Calculated properties

crystal; system; theory; remark; coverage-induced change in adsorption energy from the clean surface (positive if weaker) [eV]
Rh(CH₂CHCH)(CO)₂ on O-precovered Rh(111) (9.9 O/nm²); slab cell with a surface area of 1.01 nm²; r²SCAN+rVV10//rev-vdW-DF2; "the same calculation in rev-vdW-DF2 missed its lab check on clean surfaces; the layer rearranges into a higher form than its reference, and a lower one may exist; the search may have missed a lower arrangement of the layer; the slab's lower magnetic state isn't used; it binds differently on the clean surface"; 2.53
Al(CH₃)₃ adsorbate on the Al₃Sc(111) slab with mixed Al–Sc termination and a pre-existing Cl adlayer of 8.6 atoms/nm²; slab cell with a surface area of 1.16 nm²; RPBE//rev-vdW-DF2; "the same calculation in rev-vdW-DF2 missed its lab check on clean surfaces; it binds differently on the clean surface"; 0.67
MoO₂Cl₂ on Si-precovered Mo(110) (10.7 Si/nm²); slab cell with a surface area of 1.12 nm²; r²SCAN+rVV10//rev-vdW-DF2; "the same calculation in rev-vdW-DF2 missed its lab check on clean surfaces; an adsorbed state may be short-lived; it may split as it lands"; 2.86
NO/Ir(111) (methylcyclopentadienyl precoverage 1.9 nm⁻²); slab cell with a surface area of 1.61 nm²; RPBE//rev-vdW-DF2; "the same calculation in rev-vdW-DF2 missed its lab check on clean surfaces; the clean surface's cell may differ in width"; 0.03
PF₃ on O-precovered Ru(0001) (7.5 O/nm²); slab cell with a surface area of 1.59 nm²; r²SCAN+rVV10//rev-vdW-DF2; "the same calculation in rev-vdW-DF2 missed its lab check on clean surfaces; the clean surface's cell may differ in width"; 0.21
CuCl adsorbed on the Al-terminated (001) face of θ-CuAl₂ after chlorine preadsorption to 5.5 atoms per nm²; slab cell with a surface area of 1.46 nm²; rev-vdW-DF2; "this method missed its lab check on clean surfaces; the layer rearranges into a higher form than its reference, and a lower one may exist; an adsorbed state may be short-lived"; 0.66
H₂ adsorbate on the NiAl(110) slab with mixed Al–Ni termination and a pre-existing Cl adlayer of 7.5 atoms/nm²; slab cell with a surface area of 0.94 nm²; RPBE//rev-vdW-DF2; "the same calculation in rev-vdW-DF2 missed its lab check on clean surfaces; it binds differently on the clean surface"; 0.05
RuCp2 adsorbed on Al-terminated RuAl(100) precovered with 22.3 Ru per nm²; 1.61 nm² cell; r²SCAN+rVV10//rev-vdW-DF2; "the same calculation in rev-vdW-DF2 missed its lab check on clean surfaces; may include the slab's own magnetism; it may split as it lands; the search may have missed a lower arrangement of the layer; it binds differently on the clean surface"; -5.25
SiH2I2 adsorbed on Si-terminated PtSi(011) (axes b < a < c) precovered with 6.3 Cl per nm²; slab cell with a surface area of 1.58 nm²; RPBE//rev-vdW-DF2; "the same calculation in rev-vdW-DF2 missed its lab check on clean surfaces; the surface itself rearranges; it binds differently on the clean surface"; -0.07
CH₂CHCH₂-precovered (6.3 nm⁻²), Si-terminated CoSi₂(111) with adsorbed SiHCl₂; slab cell with a surface area of 1.12 nm²; r²SCAN+rVV10//rev-vdW-DF2; "the same calculation in rev-vdW-DF2 missed its lab check on clean surfaces; the surface itself rearranges; an adsorbed state may be short-lived; the search may have missed a lower arrangement of the layer; it binds differently on the clean surface"; 2.33
Si₃H₈ on Si-terminated tetragonal MoSi₂(112) with 12.1 preadsorbed O atoms per nm²; slab cell with a surface area of 1.24 nm²; RPBE//rev-vdW-DF2; "the same calculation in rev-vdW-DF2 missed its lab check on clean surfaces; the surface itself rearranges; the layer has a lower arrangement that the search missed; may include a further rebuilding of the surface; it binds differently on the clean surface"; -0.02
SiH2Cl2 adsorbed on Ni-terminated δ-Ni2Si(100) (axes b < a < c) precovered with 2.9 CH2CHCH2 per nm²; 1.05 nm² cell; r²SCAN+rVV10//rev-vdW-DF2; "the same calculation in rev-vdW-DF2 missed its lab check on clean surfaces; the layer rearranges into a higher form than its reference, and a lower one may exist; it may split as it lands"; 0.59
SiH4 adsorbed on Si-terminated C54-TiSi2(111) precovered with 10.3 Cl per nm²; 1.36 nm² cell; r²SCAN+rVV10//rev-vdW-DF2; "the same calculation in rev-vdW-DF2 missed its lab check on clean surfaces; the surface itself rearranges; the layer rearranges into a lower form than its reference; a pose with a barely broken bond is lower; an adsorbed state may be short-lived; the layer has a lower arrangement that the search missed; may include a further rebuilding of the surface"; 0.01
Co(Me-amd)2 adsorbed on Co/Si-terminated CoSi(100) precovered with 6.4 Cl per nm²; 1.56 nm² cell, Me-amd: N,N'-dimethylacetamidinate; optB88-vdW//rev-vdW-DF2; "the same calculation in rev-vdW-DF2 missed its lab check on clean surfaces; it binds differently on the clean surface"; 2.25